Calculated properties

shorted metal-ferroelectric-metal structure of Pca2_1 Hf0.5Zr0.5O2(001) with Ti-terminated TiN(111) as top and bottom electrodes, 8 cation planes thick, ordered alloy, rock-salt TiN strained to fit the film, abrupt single-domain model, polarization counted from cubic fluorite, with Hf in place of all the outermost cations at its top interface by TASK on r2SCAN+rVV10 geometries (remark: not checked against measurements; such voltages were far off in lab checks, mostly with the wrong sign) -> built-in voltage (top electron barrier minus bottom, at zero displacement field) 0.30 V
AlN, point defect Tc_Al, N↑ − N↓ equivalent to 1 μB at q = +1 and 0 μB at q = 0 by DFT-HSE06 -> mass-weighted displacement ΔQ between the charge states (+1/0) 1.38 amu^½ Å, largest displacement of an atom between the charge states (+1/0) 0.11 Å
clean SrO-terminated tetragonal SrTiO3(001) surface after substitution of 2.5 O nm⁻² by 2 F each, reaction O(surface) + 2 HF(g) → 2 F(surface) + H2O(g), 1.21 nm² surface cell by HSE06//r2SCAN+rVV10 (remark: not checked against measurements) -> mean reaction energy (from zero up to this coverage) -2.51 eV, mean reaction energy (from 0.8 per nm² up to this coverage) -2.46 eV
α-cristobalite SiO2(101) with 4.9 single silanols per nm², etch step (*NH)Si(CH3)3 + HF(g) + H2O(g) → *NH2 + H2O(g) + SiF(CH3)3(g) (HF breaking the last Si-N back bond, with H2O as the proton's relay), 1.63 nm² cell by r2SCAN+rVV10 (remark: not checked against measurements) -> reaction energy (from the separated reactants to the separated products) -0.50 eV, reaction energy (from the separated reactants to the separated products, at the best site found) -0.73 eV, reaction energy (from the separated reactants to the adsorbed products, before desorption) -1.74 eV
monoclinic ZrO2, (Y_Zr + H_i) complex, charge +1, spin 1/2, about C1 symmetry, nucleus: Zr with 7 O at 2.06 to 2.31 Å, 2.13 Å from the atom with the most spin by r2SCAN on HSE06 geometries (remark: a lower, rearranged state exists; the isotropic part lacks core polarization; in a test radical the isotropic part was over 25% off the all-electron value) -> axial ⁹¹Zr hyperfine coupling b (A∥ = a + 2b) 0.31 MHz
bare β-Mo2N(001), ordered monolayer of the phosphonic acid C12H27O3P (R-PO(OH)2 → RPO3H* + ½ H2, R = dodecyl), 3.69 molecules per nm², 2 per cell by optB88-vdW on rev-vdW-DF2 geometries (remark: this kind of calculation missed its lab check; r2SCAN+rVV10's magnetism here may be an artefact; such changes were mostly too negative; noisy by about 0.05 eV; protons moved, so the layer isn't quite the equation's product) -> change in work function on coating -1.13 eV
HfO2 in Pca21, Sc on Hf's site next to a vacancy of O, charge +2, spin 1/2, on the O site with 3 Hf at a mean 2.10 Å, about C1 symmetry by DFT-HSE06 (remark: the electron may be partly the host's own) -> net spin on all the Hf atoms -0.03 electrons, net spin on all the O atoms 1.04 electrons, net spin on all the Sc atoms -0.01 electrons
lone Co adatom on the Bi-alloyed Ta(110) surface, with Bi in 25% of top-layer sites by DFT-PBEsol (remark: not checked against measurements; the adatom is metastable, as it's lower once it enters or rearranges the surface; it may sink or react before it hops; probably depends on the cell's size; functionals disagree on its spin; the added element's arrangement is assumed) -> hopping diffusion barrier in the easiest direction 1.184 eV, barrier for exchange with a surface atom 0.172 eV
β-Si3N4 in P63/m, V on Si's site, charge +1, no free-carrier scattering, 1e20 defects/cm³, averaged over directions by r2SCAN + T-matrix and Boltzmann transport (remark: this method missed its lab check on dopants that give free carriers; the defect's scattering is probably a little low; this method makes the pure crystal's conductivity far too high) -> lattice thermal conductivity at 300 K (free paths limited by boundaries to 20 nm) 19.7 W/(m K), lattice thermal conductivity at 300 K (free paths limited by boundaries to 100 nm) 41.6 W/(m K), lattice thermal conductivity at 300 K (free paths limited by boundaries to 1000 nm) 79.0 W/(m K)
initially bare α-Al2O3(1-102), after replacing 8.2 O per nm² by 2 F each, 1.22 nm² cell by r2SCAN+rVV10 (remark: a rebuilt layer, which a real surface needn't reach) -> mean Bader charge before the modification (surface Al bonded to 2 F of the added atoms) 2.58 e, mean Bader charge after the modification (surface Al bonded to 2 F of the added atoms) 2.61 e, mean length of the intact back bonds to O before the modification (surface Al bonded to 2 F of the added atoms) 1.891 Å, mean length of the intact back bonds to O after the modification (surface Al bonded to 2 F of the added atoms) 1.904 Å
gas-phase ligand exchange Cu(P(CH3)3)(acac) + Si2H6 → CuH(P(CH3)3) + CH3C(O)CHC(CH3)OSiH2SiH3, acac: acetylacetonate by PBE0-D3(BJ) on a saddle from the learned potential OrbMol-v2 (remark: not checked against measurements; DFT didn't confirm this saddle) -> transition-state electronic energy relative to the separated reactants (singlet path) 60.9 kJ/mol
splitting of the germanium model compound Ge(GeH3)(OH)2-GeH3 at the Ge-Ge bond by the HF2⁻ anion in water, 3 added explicit waters, c(etchant) = 1 mol/L, along the associative path by LC-ωPBE-D3(BJ)/SMD//B3LYP-D4 (remark: this method missed its lab check) -> Gibbs energy of the reactant complex relative to the separated reactants (25 °C) 21.4 kJ/mol, Gibbs energy of the first intermediate relative to the separated reactants (adduct, 25 °C) 38.9 kJ/mol, Gibbs energy of the second transition state relative to the separated reactants (Ge-Ge breaks, 25 °C) 133.1 kJ/mol, Gibbs energy of the second intermediate relative to the separated reactants (with the bond broken and a new group on the center, 25 °C) 125.0 kJ/mol, Gibbs energy of the third transition state relative to the separated reactants (H transfer, 25 °C) 122.7 kJ/mol
amorphous Si2N2O, reaction Si-N + CH3OH → Si-OCH3 + H-N of one molecule with one Si-N bond, at one 1.74 Å bond picked for a low product, with the attacked Si bonded to 1 O and 3 N, and the leaving N to 3 Si at angles of 115° and 121° to the bond by rev-vdW-DF2 on r2SCAN+rVV10 geometries (remark: the same calculation in r2SCAN+rVV10 missed its lab check on reaction energies; a learned potential made the glass; the attacked bond doesn't fully break) -> reaction energy (from the free gas and the empty glass, negative if favourable) -0.60 eV
an O vacancy in amorphous In-Ta oxide (In:Ta = 5:1), mean over 3 sites with 2 In + 1 Ta around the O site, Fermi level at the conduction band minimum, against ½O2 by DFT-HSE06 (remark: a learned potential made the glass; not checked against measurements; single trapped electrons weren't searched, and may be lower in hybrids) -> formation energy (charge +2) 2.57 eV
diamond (C), point defect In_C, charge +1, spin 1, about C3v symmetry, nucleus: C with 4 C at 1.50 to 1.57 Å, 1.5 Å from the atom with the most spin, mean of 6 alike by DFT-HSE06 -> principal ¹³C hyperfine value (smallest in size) -3.19 MHz, principal ¹³C hyperfine value (middle in size) -7.18 MHz, principal ¹³C hyperfine value (largest in size) -8.46 MHz, core-polarization part of the isotropic ¹³C hyperfine coupling -0.97 MHz
TS of the protolysis MoO2Cl2(g) + CH3SH(g) → MoO2(CH3S)Cl(g) + HCl(g), on the singlet surface by ωB97X-D3(BJ) -> H-Cl distance (forming bond) 1.44 Å, H-Cl Mayer bond order (forming bond) 0.61
zinc-blende InP in F-43m, interstitial Cu, charge +1 by PBEsol (partly with r2SCAN force constants) + T-matrix (remark: not checked against measurements; the defect's scattering is probably a little low; a charged defect's resonance can depend on the cell's size; rough, as an atom is too loosely held to be harmonic) -> lowest resonant phonon-scattering frequency (sharp or broad, from the scattering phase shifts) 0.82 THz
reaction W(C6H6)* → W(cyclo[CCHCHCHCHCH])* + H* on W(110) by r2SCAN+rVV10//rev-vdW-DF2 (remark: this method puts whole depositions too far uphill; an adsorbate's ring lies on the surface, and has nearly left its metal) -> reaction energy (each species adsorbed separately) -0.67 eV
amorphous In2O3, In atom (with a share of the trapped electrons; neighbours O at 2.15, 2.20, 2.21 and 2.29 Å; nearest metal In at 2.78 Å; 3.07 Å from the defect) at interstitial H (charge -1; as a hydroxyl; nearest metals In at 2.5 Å, In at 2.6 Å, In at 2.7 Å, In at 2.9 Å and In at 3.0 Å) by r2SCAN ΔSCF (remark: not checked against measurements; a learned potential made the glass; it may ionize in a larger cell; metals trap two of the electrons, and in HSE06 such forms are almost never as stable as charge +1; without the cell's charged background, about 0.2 eV higher per unit of positive charge) -> core-level In 3d binding-energy shift (relative to its element's mean in the defect-free film) -0.27 eV
the gas-phase protolysis Si(CH3)4 + CH3C(O)OH → Si(CH3)3(OC(CH3)(O)) + CH4 by ωB97M-V//ωB97X-D3(BJ) (remark: this method missed its lab check on activation energies) -> activation enthalpy at 298 K (from separated reactants, singlet path) 164.2 kJ/mol
short-circuited Mo(110)/wurtzite Al0.67Sc0.33N(0001)/Mo(110) capacitor, 8 cation planes thick, ordered alloy with zigzag chains of the rarer cation, bcc Mo strained to fit the film, abrupt single-domain model, polarized from bottom to top, with one N vacancy in the outermost layer at the bottom interface, one per 83 Å², neutral cell, planes counted from the interface that the polarization points away from by r2SCAN+rVV10 (remark: not checked against measurements) -> density of states at the Fermi level in cation plane 1 0.050 per eV per cation, density of states at the Fermi level in cation plane 2 0.0052 per eV per cation, density of states at the Fermi level in cation plane 3 0.00068 per eV per cation, density of states at the Fermi level in cation plane 4 0.00011 per eV per cation, density of states at the Fermi level in cation plane 5 0.00028 per eV per cation, density of states at the Fermi level in cation plane 6 0.0014 per eV per cation
a-InGaZnO (In:Ga:Zn = 1:2:1), Ga atom (neighbours O at 1.95, 1.95, 1.97 and 2.11 Å; H at 1.58 Å; nearest metal Zn at 2.87 Å; 1.58 Å from the defect) at an O vacancy holding two H (charge 0; as two H on metals; the missing O was bonded to 1 In, 1 Ga and 1 Zn; nearest metals Zn at 1.8 Å, Ga at 2.1 Å, In at 2.6 Å, Ga at 3.1 Å and Ga at 3.2 Å) by HSE06 on r2SCAN geometries (remark: such values missed their lab check; a learned potential made the glass; the sign means little, as η is near 1) -> quadrupole coupling C_Q of ⁷¹Ga 11.7 MHz, field-gradient asymmetry η 0.95
insertion reaction GeH4 + SiF2 → GeH3SiHF2 in the gas phase by transition-state theory with Eckart tunneling on r2SCAN-D4//ωB97X-D3(BJ) (remark: the same calculation in ωB97M-V missed its lab check on rates; may be far slower at low pressure) -> log10 of the rate constant in cm³ molecule⁻¹ s⁻¹ (100 °C, high-pressure limit) -27.6, log10 of the rate constant in cm³ molecule⁻¹ s⁻¹ (200 °C, high-pressure limit) -24.4, log10 of the rate constant in cm³ molecule⁻¹ s⁻¹ (300 °C, high-pressure limit) -22.3, log10 of the rate constant in cm³ molecule⁻¹ s⁻¹ (400 °C, high-pressure limit) -20.8
amorphous In-Zn oxide (In:Zn = 2:1), O atom (bonded to 3 In and 1 Zn; 3.69 Å from the defect) at interstitial H (charge +1; as a hydroxyl; nearest metals In at 2.6 Å, In at 2.6 Å, In at 2.9 Å, In at 3.4 Å and In at 3.5 Å) by DFT-r2SCAN (remark: such values missed their lab check; a learned potential made the glass) -> quadrupole coupling C_Q of ¹⁷O -1.52 MHz, field-gradient asymmetry η 0.26
polar orthorhombic (Pca21) HfO2 with Sc on 12.5% of the cation sites and compensating vacancies on 3.12% of the O sites, +2% biaxially strained (111) film, disorder represented by a single Hf28Sc4O62 SQS, concerted polarization flip, polar and spacer layers exchanging roles by DFT-r2SCAN (remark: not checked against measurements) -> switching barrier 48.2 meV per formula unit, energy of the reversed state relative to the start, with the dopants left in place 23.0 meV per formula unit, spontaneous polarization (half the charge switched along c) 40.5 μC/cm²
CF3C(O)2CHC(CF3)O(ads) → CHC(CF3)O(ads) + CF3C(O)O(ads) on Rh(100) by harmonic transition-state theory on r2SCAN+rVV10//rev-vdW-DF2 (remark: the same calculation in rev-vdW-DF2 missed its lab check on barriers) -> log10 of the forward rate constant in s⁻¹ (200 °C) 6.8, log10 of the forward rate constant in s⁻¹ (300 °C) 8.0, log10 of the forward rate constant in s⁻¹ (400 °C) 8.9, log10 of the backward rate constant in s⁻¹ (300 °C, per site at unit coverages) -1.5
cubic ordered In0.75Al0.25As in #215, point defect Pt_In, ordered alloy by r2SCAN+rVV10 (remark: this charge state isn't settled) -> Bader charge of the Pt atom (defect charge +1) -0.32 e, Bader charge of the Pt atom (defect charge -1) -0.38 e
MgO in Fm-3m, vanadium (V, which isn't a vacancy) on Mg's site, net spin 1 μB at charge +2 and 2 μB at charge +1 by DD-r2SCAN -> transition level above valence band (+2/+1) 2.40 eV, transition level below conduction band (+2/+1) 6.23 eV
bare (111)-oriented gold surface, ordered monolayer of the alkyne C12H5F17 (R-C≡CH → RCC* + ½ H2, R = 1H,1H,2H,2H-perfluorodecyl), 2.29 molecules per square nanometre, with 1 in the computational cell by rev-vdW-DF2 (remark: not checked against measurements; without the herringbone reconstruction) -> reaction energy per molecule (from the uncoated surface and the gas, negative if favourable) -0.52 eV, reaction energy per area (from the uncoated surface and the gas, negative if favourable) -1.2 eV/nm², work function of the uncoated surface 5.48 eV
Zr at an Cu site in a-Cu50Ta50, mean of the per-site values by PBEsol on r2SCAN geometries (remark: the same calculation in r2SCAN missed its lab check; a learned potential made the glass; only 1 site gave a value; sites were chosen for an easy hop of the host's atom) -> activation energy of the vacancy hop relative to Cu's own (barrier difference less binding) -0.53 eV
the gas-phase reaction Ag(hfac)(CNMe) → Ag(hfac) + CNMe, CNMe: methyl isocyanide, hfac: hexafluoroacetylacetonato by a collision-limit estimate on ωB97M(2)//PBE0-D3(BJ) (remark: not checked against measurements) -> log10 of an upper bound on the high-pressure rate constant in s⁻¹ (200 °C) 1.0
fluorinated wurtzite ZnO (0001) surface carrying 5.6 bridging F atoms per nm², etch step *ZnF + HF(g) → *ZnF-F + H (on 1 O), where F is shared with Zn and Zn (HF splitting its H-F bond), site Zn initially bonded to O (1.93 Å), O (1.93 Å), O (1.94 Å) and F (2.07 Å), 1.08 nm² cell by r2SCAN+rVV10 (remark: the polar slab has an unscreened field) -> Zn-F distance at the transition state (a bond that the reaction forms) 2.40 Å, F-H distance at the transition state (a bond that the reaction breaks) 1.14 Å, lower bound on the transition state's imaginary frequency 313 cm-1